Calculated properties

1. LaCo2In2B [P4/mmm]: PBEsol volume 16.8 Å³ per atom